Within DFT (PBEsol), SnAuCuPd (Pmm2, #25) is found to have a DOS within ~0.2 eV of EF of 0.366 states/eV per atom.
Al₉Ru₂ (P2₁/c, #14) was studied in DFT (PBE), where its shortest Ru nearest-neighbour distance equals 2.473 Å and its distance from Ru to its farthest first-shell neighbor equals 2.593 Å.
Within DFT (PBEsol), In3Al5Sb8 (P3m1) is found to have a formation energy of -0.07 eV/atom.
Within PBE+D2, AgLi₇O₄ (P-43m, #215) (fixed NaLi₇O₄ cell) is found to have a calculated bandgap of 2.94 eV.
Within rVV10, SiSI₂ (C2/m, #12) is found to have a cell volume per atom of 32.3 Å^3/atom.
Within DFT-LDA, SnAs₂S₂Te₂ (I-4m2, #119) is found to have a DOS within ~0.2 eV of EF of 0.617 states/eV per atom.
Within PET-OMAD-S (machine-learned potential), RuMgP₂ (R3m, #160) (at a pressure of 2 GPa) is found to have a cell volume per atom of 19.7 Å^3/atom.
SnSi₅C₆ (Cm, #8) was studied in GFN1-xTB (tight binding), where its lowest zone-center optical phonon frequency (negative if imaginary) equals 116.7 cm-1.